Simulation summary

rev-vdW-DF2//r²SCAN+rVV10 run on methylated amorphous SiO2 (a model of SiOCH), with 2.8 Si-CH3 and 1.4 OH per nm², reaction O-[C3H9Si]* + RuCpEt(CO)2 → O-Ru(C5H5)(CO)2* + [C3H9Si]Et (RuCpEt(CO)2 = dicarbonyl(cyclopentadienyl)(ethyl)ruthenium) at a full inhibitor layer of (dimethylamino)trimethylsilane (bound by SiMe3(NMe2) + H* → SiC3H9* + C2H7N; 0.7 per nm²), 1.45 nm² cell (remark: not checked against measurements; a higher saddle may lie on the way; a spectator ligand has slipped on or left its metal; one patch of a glass that a learned potential made; the slab may have a lower form) finished: energy of the transition state with respect to the separated reactants = 3.08 eV, barrier height measured from the adsorbed state = 3.65 eV
r²SCAN+rVV10 run on clean (110) facet of W, reaction SiH(NMe2)3 → SiH(NMe2)2* + NMe2* (SiH(NMe2)3 = tris(dimethylamino)silane) at a full inhibitor layer of butanethiol (bound by BuSH → C4H9* + S* + ½ H2; 2.7 per nm²), slab cell with a surface area of 1.48 nm² (remark: not checked against measurements; an unconfirmed saddle; the inhibitors move aside, over an unknown barrier) finished: energy of the transition state with respect to the separated reactants = 1.78 eV, barrier height measured from the adsorbed state = 2.66 eV, TS energy on the inhibited surface relative to that on the uninhibited surface, each at its best site = 3.87 eV
r²SCAN+rVV10 run on bare Cu(111), reaction RuCp2 → C10H9Ru* + H* (by C-H scission; RuCp2 = bis(cyclopentadienyl)ruthenium) at a full inhibitor layer of ethanol (bound by EtOH → C2H5O* + ½ H2; 4.7 per nm²), 1.48 nm² cell (remark: not checked against measurements; an unconfirmed saddle; the inhibitors move aside, over an unknown barrier) finished: energy of the transition state with respect to the separated reactants = 1.11 eV, barrier height measured from the adsorbed state = 1.66 eV, TS energy on the inhibited surface relative to that on the uninhibited surface, each at its best site = 0.89 eV
rev-vdW-DF2//r²SCAN+rVV10 run on clean (0001) facet of Ru, reaction HfCp2Cl2 → Hf(C5H5)2Cl* + Cl* (HfCp2Cl2 = dichlorobis(cyclopentadienyl)hafnium) at a full inhibitor layer of bis(dimethylamino)dimethylsilane (bound by SiMe2(NMe2)2 → SiC6H17N2* + ½ H2; 1.9 per nm²), less one molecule per cell,, slab cell with a surface area of 1.57 nm² (remark: not checked against measurements; from a constrained structure, not a true saddle) finished: energy of the transition state with respect to the separated reactants = -0.32 eV, barrier height measured from the adsorbed state = 0.72 eV, TS energy on the inhibited surface relative to that on the uninhibited surface, each at its best site = 1.40 eV
PBE0-D3(BJ) on r²SCAN+rVV10 geometries run on amorphous SiBCN with 8% H (modelled as Si28B24N54C8H10), reaction Si-C + HBr → Si-Br + H-C of one molecule with one Si-C bond, at one 1.93 Å bond picked for a low transition state, with the attacked Si bonded to 3 N and 1 C, and the leaving C to 2 B and 2 Si at angles of 95°, 112° and 129° to the bond (remark: barely checked against measurements; the glass is a bond-switching model; this glass's gap and easiest reactions may be those of defects; probably about 0.2 eV too low, to judge by coupled cluster on molecules) finished: reaction barrier measured from the free molecule and the empty glass = 0.95 eV, E_act with respect to the molecule's most favorable state next to the bond = 1.55 eV
r²SCAN+rVV10 run on a-Si₃N₄ with 4.3 NH₂/nm² and 4.3 NH/nm², reaction [C2H3O2]* + Hf(NMe2)4 → NMe2* + [C2H3O2]Hf(NMe2)3 (Hf(NMe2)4 = tetrakis(dimethylamido)hafnium) at a full inhibitor layer of acetic acid (bound by AcOH + NH2* → C2H3O2* + NH3; 4.3 per nm²), less one molecule per cell,, slab cell with a surface area of 1.16 nm² (remark: not checked against measurements; from a constrained structure, not a true saddle; its edge-sharing tetrahedra may be unusually reactive; one patch of a glass that a learned potential made; the slab has a lower form) finished: energy of the transition state with respect to the separated reactants = 0.25 eV, barrier height measured from the adsorbed state = 1.39 eV
HSE06-D3(BJ)//r²SCAN+rVV10 run on amorphous Al2O3 with 7.2 OH per nm², reaction [C5H9O2]* + MoO2Cl2 → Cl* + [C5H9O2]MoO2Cl* at a full inhibitor layer of pivalic acid (bound by tBuCOOH + OH* → C5H9O2* + H2O; 3.6 per nm²), 1.11 nm² cell (remark: not checked against measurements; a higher saddle may lie on the way; an unconfirmed saddle; one patch of a glass that a learned potential made; the slab has a lower form) finished: energy of the transition state with respect to the separated reactants = 1.82 eV, barrier height measured from the adsorbed state = 2.21 eV
ωB97M-V//r²SCAN+rVV10 run on amorphous HfO2 with 6.7 OH per nm², reaction O-[C3H9Si]* + Ru(EtCp)2 → O-Ru(EtCp)* + [C3H9Si]EtCp (Ru(EtCp)2 = bis(ethylcyclopentadienyl)ruthenium) at a full inhibitor layer of (dimethylamino)trimethylsilane (bound by SiMe3(NMe2) + H* → SiC3H9* + C2H7N; 2.5 per nm²), 1.19 nm² cell (remark: not checked against measurements; from a constrained structure, not a true saddle; one patch of a glass that a learned potential made) finished: energy of the transition state with respect to the separated reactants = 4.19 eV, barrier height measured from the adsorbed state = 5.24 eV
optB88-vdW//r²SCAN+rVV10 run on clean (110) facet of Mo, reaction MoOCl4 → MoCl4* + O* at a full inhibitor layer of butanethiol (bound by BuSH → C4H9S* + ½ H2; 5.9 per nm²), slab cell with a surface area of 1.54 nm² (remark: not checked against measurements; the inhibitors move aside, over an unknown barrier; the top may be a constrained point on the way into the layer) finished: energy of the transition state with respect to the separated reactants = -0.36 eV, TS energy on the inhibited surface relative to that on the uninhibited surface, each at its best site = 5.23 eV
rev-vdW-DF2//r²SCAN+rVV10 run on native oxide of tungsten, modeled as amorphous WO₃ with 4.1 OH per nm², reaction MoCl5 → MoCl4* + Cl* at a full inhibitor layer of butylphosphonic acid (bound by BuPO3H2 + OH* → PC4H10O3* + H2O; 1.4 per nm²), less one molecule per cell,, slab cell with a surface area of 1.46 nm² (remark: not checked against measurements; an unconfirmed saddle; one patch of a glass that a learned potential made) finished: energy of the transition state with respect to the separated reactants = -0.77 eV, barrier height measured from the adsorbed state = 0.02 eV, TS energy on the inhibited surface relative to that on the uninhibited surface, each at its best site = -0.22 eV
rev-vdW-DF2//r²SCAN+rVV10 run on clean TiN(100), reaction [C5H7O2]* + Ru(EtCp)2 → EtCp* + [C5H7O2]Ru(EtCp)* (Ru(EtCp)2 = bis(ethylcyclopentadienyl)ruthenium) at a full inhibitor layer of acetylacetone (enol) (bound by Hacac → C5H7O2* + ½ H2; 3.4 per nm²), less one molecule per cell,, slab cell with a surface area of 1.78 nm² (remark: not checked against measurements; a structure isn't fully relaxed; from a constrained structure, not a true saddle) finished: energy of the transition state with respect to the separated reactants = 4.36 eV
rev-vdW-DF2//r²SCAN+rVV10 run on amorphous MoO3 with 4.1 OH per nm² (a model of molybdenum's native oxide), reaction O-H* + HfCl4 → O-HfCl3* + HCl at a full inhibitor layer of (dimethylamino)trimethylsilane (bound by SiMe3(NMe2) + H* → SiC3H9* + C2H7N; 2.7 per nm²), 1.46 nm² cell (remark: not checked against measurements; a surface atom is drawn up, over an unknown barrier; from a constrained structure, not a true saddle; one patch of a glass that a learned potential made; the products lie above the transition state) finished: energy of the transition state with respect to the separated reactants = -0.26 eV, TS energy on the inhibited surface relative to that on the uninhibited surface, each at its best site = 0.23 eV